Sn2MoO6 (Cmmm); hybrid DFT (HSE06); ε$_{inf}$ 4.65; lowest zone-center optical phonon frequency -333 cm^-1; ω$_{max}$(Γ) with LO–TO splitting 777 cm^-1
rhombohedral BiAlO$_{3}$ (R3c, No. 161); r2SCAN0; ε$_{inf}$ 4.79; lowest zone-center optical phonon frequency 63 cm^-1; ω$_{max}$(Γ) with LO–TO splitting 783 cm^-1
Ba$_{3}$IrO$_{6}$ (C2/m, No. 12); HSE06, on the structure from r2SCAN; ε$_{inf}$ 4.78
Ba$_{5}$Nb$_{3}$O$_{13}$ (P6$_{3}$/m, No. 176); HSE06, on the structure from r2SCAN; ε$_{inf}$ 3.09
orthorhombic MgGeN$_{2}$; DFT (r2SCAN); ε$_{inf}$ 4.64; lowest zone-center optical phonon frequency 167 cm^-1; ω$_{max}$(Γ) with LO–TO splitting 834 cm^-1; average polar-mode frequency ⟨ω⟩ 541 cm^-1
rock-salt SrO; r2SCANh; ε$_{inf}$ 3.39; lowest zone-center optical phonon frequency 218 cm^-1; ω$_{max}$(Γ) with LO–TO splitting 478 cm^-1 [lab value: electronic permittivity 3.46 (rocksalt)]
chalcopyrite CuAlSe2 (I-42d); B3LYP; ε$_{inf}$ 6.17; lowest zone-center optical phonon frequency 66 cm^-1; ω$_{max}$(Γ) with LO–TO splitting 382 cm^-1 [lab value: electronic permittivity 6.3 (chalcopyrite, from refractive index squared)]
Na2Nb4O11 (R-3c); r2SCANh; ε$_{inf}$ 5.20; lowest zone-center optical phonon frequency -103 cm^-1; ω$_{max}$(Γ) with LO–TO splitting 889 cm^-1
TaWO$_{5}$ (C2/c, No. 15); HSE06, on the structure from r2SCAN+U; ε$_{inf}$ 5.50
KGe$_{2}$V$_{3}$O$_{9}$ (P6$_{3}$/mmc, No. 194); HSE06, on the structure from r2SCAN+U; ε$_{inf}$ 3.38
CaV3O8 (P21/m); PBEsol+U; ε$_{inf}$ 11.27; lowest optical phonon frequency 40 cm^-1; ω$_{max}$(Γ) with LO–TO splitting 991 cm^-1; Pekar factor 1/ε$_{∞}$ − 1/ε_0 0.0498
wurtzite-derived Zn$_{2}$PN$_{3}$; DFT (r2SCAN); ε$_{inf}$ 5.02; lowest zone-center optical phonon frequency 131 cm^-1; ω$_{max}$(Γ) with LO–TO splitting 1095 cm^-1; average polar-mode frequency ⟨ω⟩ 371 cm^-1; ionic contribution to the static dielectric constant 5.43
Ba$_{3}$Lu$_{4}$O$_{9}$ (R3, No. 146); DFT (r2SCAN); ε$_{inf}$ 4.00; lowest zone-center optical phonon frequency 32 cm^-1; ω$_{max}$(Γ) with LO–TO splitting 673 cm^-1
Pb$_{4}$SnTe$_{5}$ (R-3m, No. 166); DFT (r2SCAN); ε$_{inf}$ 26.83
defect chalcopyrite ZnIn$_{2}$Te$_{4}$; DFT (r2SCAN); ε$_{inf}$ 8.73
thortveitite-type In$_{2}$Ge$_{2}$O$_{7}$ (C2/m, No. 12); hybrid DFT (HSE06); ε$_{inf}$ 3.38; lowest zone-center optical phonon frequency 44 cm^-1; ω$_{max}$(Γ) with LO–TO splitting 1074 cm^-1
BaSrTi$_{2}$O$_{6}$ (P4mm, No. 99); r2SCANh; ε$_{inf}$ 5.12; lowest zone-center optical phonon frequency -86 cm^-1; ω$_{max}$(Γ) with LO–TO splitting 836 cm^-1 [lab value: Ba0.5Sr0.5TiO3 (alloy, Pm-3m): electronic permittivity 5.43 (298 K, square of refractive index, film deposited at 25% OMR, refractive index squared)]
SrMoO$_{4}$ (C2/m, No. 12); hybrid DFT (HSE06); ε$_{inf}$ 2.66; lowest zone-center optical phonon frequency 9 cm^-1; ω$_{max}$(Γ) with LO–TO splitting 1004 cm^-1
In2Si2O7 (C2/m); hybrid DFT (HSE06); ε$_{inf}$ 3.11; lowest zone-center optical phonon frequency 110 cm^-1; ω$_{max}$(Γ) with LO–TO splitting 1220 cm^-1
GaSb$_{3}$O$_{6}$ (Cmc2$_{1}$, No. 36); r2SCANh; ε$_{inf}$ 4.32; lowest zone-center optical phonon frequency -112 cm^-1; ω$_{max}$(Γ) with LO–TO splitting 818 cm^-1
NbV$_{3}$O$_{8}$ (Cm, No. 8); HSE06, on the structure from r2SCAN+U; ε$_{inf}$ 5.03
CaFe$_{3}$Ti$_{4}$O$_{12}$ (Im-3, No. 204); HSE06, on the structure from r2SCAN+U; ε$_{inf}$ 5.78
Ga2Ti2O7 (P21/c); r2SCANh; ε$_{inf}$ 3.75; lowest zone-center optical phonon frequency 42 cm^-1; ω$_{max}$(Γ) with LO–TO splitting 1037 cm^-1
Mn2InCr3Se8 (R-3m); HSE06, on the structure from r2SCAN; ε$_{inf}$ 8.50